Relaxed structures from a DFT study of the aqueous cleavage of the Si-N bond of Si(OH)3-N(CH3)SiH3 (a cluster model of SiCN) by acid hydrolysis with H3O⁺; 3 further explicit waters

They can include metastable forms and fragments. Learned potentials proposed many of the starting structures.

The reactants' complex (1 C, 18 H, 1 N, 7 O and 2 Si atoms, charge +1, singlet), relaxed in B3LYP-D4 in a continuum of water:
29
pbc="F F F"
C -0.849 -1.559 2.118
N -0.064 -1.308 0.853
Si 1.267 -2.558 0.601
Si -1.15 -1.014 -0.609
O -0.14 -0.926 -1.858
O -2.063 0.263 -0.263
O -2.046 -2.343 -0.832
O 1.588 1.073 -1.844
O -0.002 3.239 -2.096
O 1.399 1.107 0.886
O -0.881 2.524 0.439
H -1.599 -0.769 2.241
H -0.166 -1.551 2.977
H -1.349 -2.534 2.052
H 0.615 -3.762 0.056
H 1.839 -2.788 1.941
H 2.236 -1.955 -0.33
H 0.54 -0.191 -1.92
H -1.671 1.142 0.017
H -2.839 -2.508 -0.299
H 1.069 1.896 -2.054
H 0.459 -0.404 0.99
H 2.356 1.067 -2.436
H -0.428 3.109 -1.217
H -0.713 3.118 -2.744
H 2.174 1.255 1.448
H 1.713 1.131 -0.049
H -1.269 3.074 1.138
H -0.029 2.171 0.794

The products' complex (1 C, 18 H, 1 N, 7 O and 2 Si atoms, charge +1, singlet), relaxed in B3LYP-D4 in a continuum of water:
29
pbc="F F F"
C -0.952 0.955 2.11
N -0.473 -0.366 1.604
Si -1.007 -1.84 2.542
Si 0.296 -0.907 -2.059
O -0.172 -1.787 -3.355
O 0.937 0.498 -2.595
O 1.35 -1.782 -1.171
O 2.268 -0.265 0.915
O -2.829 1.198 -1.816
O 2.122 2.011 -0.623
O -1.031 -0.651 -1.131
H -0.584 1.109 3.133
H -2.049 0.971 2.103
H -0.566 1.745 1.454
H -2.481 -1.834 2.495
H -0.482 -1.666 3.909
H -0.412 -2.989 1.836
H 0.477 -1.989 -4.045
H 1.362 1.093 -1.931
H 1.779 -1.337 -0.401
H 3.07 -0.404 1.44
H 0.571 -0.345 1.537
H 2.365 0.611 0.471
H -2.47 2.095 -1.726
H -3.095 1.134 -2.747
H 1.544 2.695 -0.246
H 2.927 2.481 -0.894
H -0.774 -0.472 0.604
H -1.693 0.039 -1.414

An intermediate (1 C, 18 H, 1 N, 7 O and 2 Si atoms, charge +1, singlet), relaxed in B3LYP-D4 in a continuum of water:
29
pbc="F F F"
C 3.292 1.042 -0.677
N 2.291 0.541 0.319
Si 2.02 1.702 1.7
Si 0.625 -0.117 -0.455
O 0.045 -0.244 1.079
O 1.457 -1.389 -1.107
O 0.448 1.302 -1.283
O -0.984 -0.776 -1.239
O -2.578 -0.951 1.517
O -3.166 0.654 -0.691
O -1.783 -2.999 -0.138
H 3.364 0.332 -1.509
H 2.969 2.016 -1.063
H 4.276 1.147 -0.201
H 0.872 2.568 1.384
H 1.84 0.928 2.941
H 3.257 2.511 1.781
H -0.89 -0.502 1.258
H 0.987 -1.963 -1.729
H -0.257 1.365 -1.942
H -1.793 -0.198 -1.122
H -1.274 -1.694 -0.92
H 2.696 -0.307 0.736
H -3.009 -0.337 0.884
H -3.004 -0.807 2.375
H -3.936 0.53 -1.27
H -3.051 1.615 -0.617
H -2.493 -3.477 -0.594
H -2.222 -2.494 0.584
